Formula	Symmetry	Case	Functional	Remark	EA [eV]
YTa₃N₆(101̄)	P2₁/m, #11	N termination above Ta, from the bulk band edges	r²SCAN	-	4.31
Ag₃SbO₄(100)	P4₁22, #91	Ag termination above Ag and Sb, from the bulk band edges	HSE06	-	5.28
Gd₂NiO₄(101)	I4/mmm, #139	NiO termination above O, from the bulk band edges	HSE06	-	1.91
SrGa2As2	P2/m	(101) surface, ending in Sr over Ga, from the bulk band edges	HSE06	-	2.19
Ag2MnGeS4	I-4	(110) surface, ending in half a plane of AgMn over S, from the bulk band edges	r²SCAN	-	4.78
WMoSe₄(0001)	P3̄m1, #164	Se termination above Mo, Se, Se and W, from the bulk band edges	HSE06	-	3.89
ferric sulfate (Fe₂(SO₄)₃)	R3̄, #148	(011̄2) surface, half a plane of O termination above O, from the bulk band edges	r2SCAN+U	-	6.53
silver diphosphide (AgP₂)	P2₁/c, #14	(001) surface, P termination above Ag, from the bulk band edges	HSE06	-	3.77
calcium pyroborate (Ca₂B₂O₅)	P2₁2₁2₁, #19	(100) surface, CaO (out of Ca₂BO₄) termination above CaBO₃ (out of Ca₂BO₄) and B, from the bulk band edges	HSE06	-	-0.27
Ag₂B₂Se₃S(210)	C2, #5	S termination above Ag, from the bulk band edges	r²SCAN	-	3.46
Mg₂Ni₃O₈(110)	C2/m, #12	O termination above O and Mg, from the bulk band edges	r2SCAN+U	-	5.87
MgNi₂O₄(001)	I4₁/a, #88	2 O termination above 2 Ni, from the bulk band edges	r²SCAN	-	5.75
Ba2ReO5	Pnma	(001) surface, ending in Ba over O, from the bulk band edges	r²SCAN	The ionisation energy lies outside the usual range, so it may be wrong	1.32
strontium thiogallate (SrGa₂S₄)	Fddd, #70	(010) surface, S termination above Ga, from the bulk band edges	HSE06	-	3.32
Cu₂CdSiSe₄(010)	Pmn2₁, #31	2 Se termination above 2 Cu, from the bulk band edges	r²SCAN	-	4.19
C₁₈H₁₂CuKN₂O₂(010)	P1̄, #2	H termination above H (out of CH), half a plane of H, C, half a plane of C, C (out of C₂H), half a plane of C, half a plane of C, H, CH (out of C₂H), half a plane of C, H, N, half a plane of H, C (out of CH), H, 2 C, C and H, from the bulk band edges	HSE06	-	1.89
ZnBeS2	Pna21	(110) surface, ending in Zn over S, from the bulk band edges	HSE06	-	2.19
Mg2Ti3O8	C2/m	(31-1) surface, ending in O over O and TiO, from the bulk band edges	HSE06	-	3.90
HgGa₄P₄Se(0001)	R3m, #160	half a plane of Hg termination above P, from the bulk band edges	r²SCAN	-	3.26
Zn₂Fe(PO₄)₂·4H₂O(101̄)	P2₁/c, #14	H termination above half a plane of H and H, from the bulk band edges	r2SCAN+U	-	2.58
MgMnSe2	P-4m2	(112) surface, ending in MgMnSe2 over MgMnSe2, from the bulk band edges	HSE06	-	3.19
GaSi3C3N	Pm	(10-1) surface, ending in C over Si, from the bulk band edges	r²SCAN	-	3.69
AuGeP(100)	C2, #5	P termination above Ge, from the bulk band edges	r²SCAN	-	4.67
C20H24N2O14Rb2	P-1	(001) surface, ending in H over HO2, from the bulk band edges	HSE06	-	3.73
CaGa₂As₂(101̄1)	R3̄m, #166	half a plane of Ca termination above As, from the bulk band edges	HSE06	-	2.28
Mg₂ScCr₃S₈(011̄2)	R3̄m, #166	half a plane of Mg termination above S, from the bulk band edges	HSE06	-	3.89
MgMo2O4	Fd-3m	(100) surface, ending in half a plane of Mo2O4 over Mg, from the bulk band edges	r2SCAN+U	-	2.57
GaCr₃HfSe₈(011̄2)	R3m, #160	2 Se termination above CrSe₂, from the bulk band edges	r²SCAN	-	5.01
YAl₃C₃(0001)	P6₃/mmc, #194	half a plane of Y termination above C, from the bulk band edges	r²SCAN	-	1.89
Ta9NbO25	I-4	(100) surface, ending in half a plane of O over TaO, from the bulk band edges	r²SCAN	-	4.37
MgNb₃O₈(010)	Cm, #8	MgNb₃O₈ termination above MgNb₃O₈, from the bulk band edges	HSE06	-	3.57
Sr₃V₂H₂O₅(001)	Immm, #71	O termination above Sr, from the bulk band edges	r²SCAN	-	1.23